DFT-HSE06 predicts that Al4 Cu5 Ni1 (P3m1) has an electronic density of states near the Fermi level (within about 0.4 eV) of 0.338 states/eV per atom.

optPBE-vdW gives O8 Ta1 Ti1 Zr2 (C222) an electronic density of states near the Fermi level (within about 0.4 eV) of 0.318 states/eV per atom, a spin polarization near the Fermi level of 64.42 % and a largest single-site spin moment (m_max) of 0.747 μ_B.

DFT-r2SCAN predicts that In2 Ni6 Sb1 Sn1 (Pmm2) has an electronic density of states near the Fermi level (within about 0.4 eV) of 0.584 states/eV per atom.

DFT-r2SCAN gives Fe1 Ir6 Pt1 (P4/mmm) an electronic density of states near the Fermi level (within about 0.4 eV) of 1.037 states/eV per atom, a spin polarization near the Fermi level of 14.44 % and a largest single-site spin moment (m_max) of 3.202 μ_B.

DFT-PBEsol gives an Al atom occupying a Ni lattice site (Al_Ni) (site 1 of 3) in Bi2 Ni3 Se2 (C2/m) (1 in every 12 substituted) an electronic density of states near the Fermi level (within about 0.4 eV) of 0.418 states/eV per atom.

r2SCAN-L predicts that a Pt atom occupying a Cu lattice site (Pt_Cu) (next to 10 Cu and 2 Ti) in Cu8 Ti1 (I4/mmm) (1 in every 24 substituted) has an electronic density of states near the Fermi level (within about 0.4 eV) of 0.620 states/eV per atom.

DFT-HSE06 gives a Sn atom occupying a Si lattice site (Sn_Si) in Au3 Ba1 Si1 (P2_1/m) (1 in every 6 substituted) an electronic density of states near the Fermi level (within about 0.4 eV) of 0.314 states/eV per atom.

HISS predicts that C5 Mo2 Si3 (Cm) has an electronic density of states near the Fermi level (within about 0.4 eV) of 0.147 states/eV per atom.